amorphous In-Ga-Zn oxide (In:Ga:Zn = 3:1:1), O atom (bonded to 3 In and 1 Ga; 3.47 Å from the defect) at an O vacancy with one H 2.2 Å away (charge -1; as H on metal; the missing O was bonded to 4 In; the metals nearest to the vacant site are In at 1.8 Å, In at 2.0 Å, In at 2.4 Å, In at 2.6 Å and In at 3.7 Å) by DFT-r2SCAN (remark: such values missed their lab check; a learned potential made the glass; it may ionize in a larger cell; metals trap two of the electrons, and in HSE06 such forms are almost never as stable as charge +1) -> quadrupole coupling C_Q of ¹⁷O -2.11 MHz, field-gradient asymmetry η 0.85
adsorbate-free Si(111) (2×2) surface with adatoms and rest atoms, Cl atom (in Cl3Si; bonded to Si; one of 3 alike) of reacted SiCl4 (split into Cl3Si (on Si) and Cl (on Si)), adsorption density 0.65 nm⁻² by r2SCAN ΔSCF on r2SCAN+rVV10 geometries (remark: not checked against measurements; the real surface's full reconstruction is left out; other products may be lower) -> core-level Cl 2p3/2 binding-energy shift (relative to Cl bonded to Si in gaseous SiCl4) -2.08 eV, initial-state part of the Cl 2p3/2 shift (relative to Cl bonded to Si in gaseous SiCl4) -0.24 eV, final-state (screening) part of the Cl 2p3/2 shift (relative to Cl bonded to Si in gaseous SiCl4) -1.84 eV
SnO2 (amorphous), one Kr atom, at one cell's bottleneck, in a ring of 5 Sn and 5 O atoms, centred 1.64 Å from the nearest atom of the undisturbed glass, closest contact Kr to O 2.59 Å by rev-vdW-DF2 on r2SCAN+rVV10 geometries (remark: not checked against measurements; a learned potential made the glass; bonds of the glass change) -> barrier to permeation (highest point of the easiest path through the glass, relative to the free gas) 4.85 eV, barrier to diffusion (highest point of the easiest path through the glass, relative to the lowest site) 3.17 eV
NH2/NH-terminated β-Si3N4(0001) (6.0 NH2 nm⁻², 6.0 NH nm⁻²), band of the antisymmetric Si-N stretch of NH bonded to two Si (one mode per cell) at the reacting site after the step N-H* + SiH3(NiPr2) → N-SiH3* + HNiPr2, in-plane cell area of 1.5 nm² by rev-vdW-DF2 (remark: not checked against measurements; the product may have lower forms) -> infrared intensity (per cell, field normal to the surface) 56 km/mol
a-Ga2O3, O atom (neighbours Ga at 1.86 Å (which has 4 O), Ga at 1.87 Å (4 O), Ga at 1.92 Å (4 O); 2.36 Å from the defect) at an O vacancy (charge 0; the missing O was bonded to 3 Ga; nearest metals Ga at 1.6 Å, Ga at 1.8 Å, Ga at 2.1 Å, Ga at 3.1 Å and Ga at 3.3 Å) by r2SCAN ΔSCF (remark: not checked against measurements; a learned potential made the glass) -> core-level O 1s binding-energy shift (relative to its element's mean in the defect-free film) 0.06 eV
the reaction SiI3OCH(CH2N(CH3)2)(CH3)* → dmap* + SiI3* on Ni/Si-terminated NiSi(010) (axes b < a < c), dmap: 1-dimethylamino-2-propoxide by optB88-vdW//rev-vdW-DF2 (remark: the same calculation in rev-vdW-DF2 missed its lab check; the path may rise further; it probably has a faster way to split; only an estimate, as no saddle converged) -> energy of the transition state relative to the gas-phase reactant -1.68 eV
ZrCl4 on the GaN(0001) surface with three Cl atoms per four top-layer Ga, 0.95 intact molecules per nm² by r2SCAN+rVV10 (remark: not checked against measurements; the slab has an unscreened polarization field; a bond of the surface opens) -> adsorption energy (negative if bound) -0.51 eV
TiN (Fm-3m), interstitial Ga by DFT-r2SCAN (remark: not checked against measurements) -> solution energy (against bulk Ga) 10.55 eV
a shorted capacitor of polar (Pca21) Hf0.5Zr0.5O2 (001) between Ti-ended TiN(111) electrodes, 8 cation planes thick, ordered alloy, rock-salt TiN strained to fit the film, abrupt single-domain model, polarization counted from cubic fluorite, with Sc in place of all the outermost cations and 1/2 O removed for each outermost cation at its top interface, polarized toward the top interface, at the interface that the polarization points away from by r2SCAN+rVV10 (remark: not checked against measurements; the film became distorted at an interface) -> distance from the film's outermost cations to the electrode's first plane 2.77 Å, buckling of the electrode's first plane 0.16 Å, Bader charge of the nearer half of the electrode 6.09 e/nm², mean Bader charge of the film's outermost O -1.40 e, greatest height of the film's O beyond its outermost cations 1.66 Å
hexagonal lanthana (P-3m1), Sb_{La} center, total magnetic moment 0 μB for q = +2 and 1 μB for q = +1, metastable configuration at q = +1 by DFT-r2SCAN (remark: one charge is never the lowest (negative U); such values missed their lab check) -> relaxation energy (charge +2, from the geometry of charge +1) 2.25 eV
IrCl(CO)3 + Si2H6 → IrH(CO)3 + SiH3SiH2Cl (gas-phase ligand exchange) by ωB97M-V//ωB97X-D3(BJ) (remark: not checked against measurements) -> reaction enthalpy at 298 K -17.2 kJ/mol, Gibbs energy of reaction at 100 °C and 1 bar -25.7 kJ/mol, Gibbs energy of reaction at 200 °C and 1 bar -28.0 kJ/mol, Gibbs energy of reaction at 300 °C and 1 bar -30.4 kJ/mol, Gibbs energy of reaction at 400 °C and 1 bar -32.8 kJ/mol
bare Cu(111), surface Cu atom (bonded to H and 9 Cu; 0.1 Å above the adsorbate-free surface's top heavy atom; one of 3 alike) beside the adsorbed product of the step BH3 → BH2* + H*, coverage 1.14 per nm² by r2SCAN ΔSCF on r2SCAN+rVV10 geometries (remark: its lab check passed, but had no case like this; the product may have lower forms) -> core-level Cu 2p3/2 binding energy (from the Fermi level, calibrated to one measured line) 932.68 eV, core-level Cu 2p3/2 binding-energy shift (relative to the substrate's own line) -0.12 eV, initial-state part of the Cu 2p3/2 shift (relative to the substrate's own line) -0.16 eV, final-state (screening) part of the Cu 2p3/2 shift (relative to the substrate's own line) 0.04 eV
dissociation of adsorbed AlH(CH3)2 into adsorbed Al(CH3)2 and H on Al/Sc-terminated Al3Sc(111) with 5.2 preadsorbed I atoms per nm², in-plane cell area 1.16 nm² by RPBE//rev-vdW-DF2 (remark: the layer rearranges into a higher form than its reference, and a lower one may exist) -> reverse activation barrier from the separately adsorbed products 0.30 eV
hydroxylated m-HfO2(-111) with 2.3 terminal and 2.3 bridging OH groups per nm², band of the Hf-O stretch of OH bonded to two Hf (mixed with the bend of OH bonded to two Hf; antisymmetric Hf-O stretch of O bonded to four Hf; the lower in wavenumber of 2 such; one mode per cell) at the reacting site before the step O-H* + O-Hf(OH)3* → (O)2Hf(OH)2* + H2O (earlier: HfCl4 binds at O-H and loses Cl as HCl, then H2O replaces the grafted group's Cl with OH, releasing HCl (three times)), in-plane cell area of 1.3 nm² by r2SCAN+rVV10 (remark: less sure, as it couples to atoms that were held) -> share of the named motion in the band 34 %
HZO (Pc), (La_{Hf}–W_{Hf}) defect complex, polar orthorhombic phase, Hf and Zr in alternate (001) planes, charge -2, spin 3/2, about C1 symmetry, nucleus: Zr with 7 O at 2.05 to 2.31 Å, 3.46 Å from the atom with the most spin by DD-PBE0 on HSE06 geometries (remark: not checked against measurements) -> quadrupole coupling eQVzz/h of ⁹¹Zr -21.5 MHz
aqueous oxidation of the Si-Sb bond of SiH2(OH)-SbH2 (a cluster model of antimony-doped silicon) by H2O2 with F⁻, extra explicit H2O: 3, etchant: 1 M and preassociated, oxidation: multistep by PBE0-D3(BJ)/SMD//B3LYP-D4 (remark: this method missed its lab check) -> Gibbs energy of the first transition state relative to the separated reactants (Si-O forms and H transfer, 25 °C) 47.4 kJ/mol, Gibbs energy of the first intermediate relative to the separated reactants (adduct, 25 °C) 41.3 kJ/mol, Gibbs energy of the second intermediate relative to the separated reactants (with the bond broken and a new group on the center, 25 °C) 27.4 kJ/mol, Gibbs energy of the third transition state relative to the separated reactants (Sb-O forms, O-O breaks and 3 H transfers, 25 °C) 66.4 kJ/mol, Gibbs energy of the product complex relative to the separated reactants (25 °C) -391.9 kJ/mol